First-principles data

When TiCoRuGe in F-43m is calculated with r2SCAN meta-GGA, the unscreened plasma energy of the conduction electrons is 2.91 eV, the energy of the lowest plasmon mode is 19.09 eV, the opaque-surface solar absorptance α_sol is 51 %, the fraction of daylight transmitted by a 10-nm-thick film is 22 % and the average interband dielectric loss factor ε″ over the 800–2500 nm band is 15.
When Zr3Nb2Ir3 in No. 193 is calculated with r2SCAN meta-GGA, the closest Nb–Nb contact distance is 2.64 angstrom, the shortest Nb–Ir bond length is 2.78 angstrom and the shortest Zr–Ir bond length is 2.80 angstrom.
When Ca3RhSn in No. 69 is calculated with r2SCAN meta-GGA, the imaginary part of the interband dielectric function at 0.5 eV is 26, the imaginary part of the interband dielectric function at 0.75 eV is 18, the imaginary part of the interband dielectric function at 1 eV is 21, the imaginary part of the interband dielectric function at 1.25 eV is 23, the imaginary part of the interband dielectric function at 1.5 eV is 27 and the imaginary part of the interband dielectric function at 2 eV is 17.
When RbGeI3 in No. 19 is calculated with r2SCAN+rVV10, the formation energy is -0.9 eV/atom.